polar-oriented GaN with Si$_{3}$N$_{4}$ overlayers, N atom (bonded to 3 Si at 1.69 to 1.83 Å; 2.6 Å from the defect's centre; 5.1 Å into the amorphous Si3N4 from the interface at the Ga face (0001) of GaN) at an N dangling bond (backed by two Si) (charge 0; spin moment 1 μB; 3.3 Å into the amorphous Si3N4 from the interface at the Ga face (0001) of GaN) in a stack; HSE06 ΔSCF (remark: atoms' shifts narrowly missed their lab check; one small model of the interface; the mean of any spin-split line); N 1s chemical shift relative to the same atom in the absence of the defect: -0.05 eV
bare W(110), N atom (bonded to 2 C and Ti) of intact adsorbed Ti(NMe2)4, coverage 0.88 per nm²; PBEsol ΔSCF on r2SCAN+rVV10 geometries (remark: not checked against measurements; at best metastable, as a reacted form is lower; the hole is probably overscreened in this small cell; a charge-transfer final state, so the main line may lie higher); N 1s BE shift vs. N bonded to 2 C and Ti in Ti(NMe2)4(g) (adsorbate-free surface WF added): 0.02 eV
wurtzite AlN (P6$_{3}$mc), Ge$_{\mathrm{Al}}$–Ga$_{\mathrm{Al}}$ center, charge -1, atom: N with 2 Al at 1.85 to 1.87 Å, 1 Ga at 1.94 Å and 1 Ge at 2.01 Å, 1.9 Å from the defect; r2SCAN ΔSCF (remark: such values missed their lab check); change in nitrogen 1s binding energy from its perfect-crystal value: -0.61 eV; N 1s BE shift due to initial-state effects, relative to the perfect lattice: -0.09 eV; final-state contribution to the N 1s core-level shift relative to the perfect crystal: -0.52 eV
Si(100)-(2×1), with one OH and one H on each dimer, and every OH on the same side of the row, N atom (in a molecule with no bond to the surface; bonded to H and 2 C; accepting an H bond from O, donating an H bond to O) of intact adsorbed HNMe2, coverage 0.85 per nm²; PBEsol ΔSCF on r2SCAN+rVV10 geometries (remark: not checked against measurements; the surface is metastable, as it has a lower form); ΔE$_{B}$(N 1s) vs. gas-phase HNMe2 N bonded to H and 2 C: -0.66 eV
β-Si$_{3}$N$_{4}$(0001) slab terminated by 6.0 NH$_{2}$ and 6.0 NH per square nanometer of surface, N atom (in C4H13N2Si; bonded to H, C and Si; donating an H bond to N) of the adsorbed product of the step N-SiH2(NHtBu)* + NH2 → N-SiH(NH2)(NHtBu)* + H (earlier: SiH2(NHtBu)2 binds at N-H and loses NHtBu as tBuNH2), θ = 0.67 nm⁻²; r2SCAN ΔSCF on r2SCAN+rVV10 geometries (remark: not checked against measurements; the product may have lower forms); core-level N 1s binding-energy shift (relative to N bonded to H, C and Si in gaseous SiH2(NHtBu)2): -1.60 eV; initial-state part of the N 1s shift (relative to N bonded to H, C and Si in gaseous SiH2(NHtBu)2): -0.61 eV; final-state (screening) part of the N 1s shift (relative to N bonded to H, C and Si in gaseous SiH2(NHtBu)2): -0.99 eV
clean (111) surface of rhodium, N atom (bonded to O and Co) of intact adsorbed Co(CO)3(NO), θ = 1.01 nm⁻²; RPBE ΔSCF on r2SCAN+rVV10 geometries (remark: not checked against measurements; at best metastable, as a reacted form is lower); N 1s BE shift (adsorbate-free surface WF added, ref. N bound to O and Co in Co(CO)$_{3}$(NO) gas): -3.01 eV
F/a-HfO$_{2}$ at 6.7 F atoms nm⁻², N atom (bonded to H and 2 C, and to Hf of the surface; donating an H bond to F) of intact adsorbed HNMe2, θ = 0.84 nm⁻²; PBEsol ΔSCF on r2SCAN+rVV10 geometries (remark: not checked against measurements; one small patch, and a learned potential made the glass; the surface is metastable, as it has a lower form; a bond of the surface opens); ΔE$_{B}$(N 1s) vs. gas-phase HNMe2 N bonded to H and 2 C: 0.87 eV
bare GaN(10-10), N atom (in C6H16NSi; bonded to 2 C and Si, and to Ga of the surface) of reacted SiH3(NiPr2) (split into C6H16NSi (on Ga and N) and H (on Ga)), coverage 1.01 per nm²; r2SCAN ΔSCF on r2SCAN+rVV10 geometries (remark: not checked against measurements; other products may be lower); N 1s core-level shift (CLS) referenced to N coordinated by 2 C and Si in gas-phase SiH$_{3}$(NiPr$_{2}$): 0.76 eV; initial-state term of the N 1s core-level shift versus N with 2 C and Si neighbours in SiH$_{3}$(NiPr$_{2}$) vapour: 2.59 eV; ΔE$_{FS}$(N 1s) vs. N(2 C, Si) in SiH$_{3}$(NiPr$_{2}$)(g): -1.83 eV
Si$_{3}$N$_{4}$/Si(111), N atom (bonded to 3 Si at 1.71 to 1.76 Å; 3.9 Å from the defect's centre; 4.3 Å into the amorphous Si3N4 from the interface) at an N vacancy (charge +1; 3.6 Å into the amorphous Si3N4 from the interface) in a stack; r2SCAN ΔSCF on HSE06 geometries (remark: atoms' shifts narrowly missed their lab check; one small model of the interface; atoms move off their sites); N 1s XPS peak shift toward higher binding energy from the average position inside the amorphous Si$_{3}$N$_{4}$ before the defect is introduced: 0.77 eV
α-cristobalite SiO$_{2}$(101) surface with 4.9 single silanol groups per nm², N atom (in CuH3N2; bonded to 2 H and N; donating an H bond to O) of the adsorbed product of the step O-Cu(hfac)* + N2H4 → O-Cu(NHNH2)* + Hhfac (earlier: Cu(hfac)2 binds at O-H and loses hfac as Hhfac), θ = 0.61 nm⁻²; HSE06 ΔSCF on r2SCAN+rVV10 geometries (remark: not checked against measurements; the product may have lower forms); N 1s BE shift (reference: N attached to N and 2 H in N$_{2}$H$_{4}$ vapor): 0.42 eV
chlorinated α-Al2O3(0001), with 5.1 terminal Cl and 5.1 bridging OH per nm², N atom (in C4H12NSi; bonded to 2 C and Si, and to Al of the surface) of the adsorbed product of the step O-H* + SiH2(NEt2)2 → O-SiH2(NEt2)* + HNEt2, coverage 0.73 per nm²; PBEsol ΔSCF on r2SCAN+rVV10 geometries (remark: not checked against measurements; the product may have lower forms); N 1s XPS binding-energy shift relative to N bonded to 2 C and Si in gaseous bis(diethylamino)silane (BDEAS): 1.65 eV
commensurately strained Al$_{0.25}$Ga$_{0.75}$N on (0001) GaN, N atom (bonded to 4 Ga at 1.94 to 1.96 Å; 3.2 Å from the defect's centre; 6.1 Å into the GaN from the interface at the N face (000-1) of GaN) at an N vacancy (charge 0; spin moment 1 μB; 6.2 Å into the GaN from the interface at the N face (000-1) of GaN) in a stack; PBEsol ΔSCF on HSE06 geometries (remark: atoms' shifts narrowly missed their lab check; one small model of the interface; the alloy is an ordered stand-in; the mean of any spin-split line); N 1s core-level shift (CLS) from the mean binding energy inside the GaN in the absence of the defect: -0.13 eV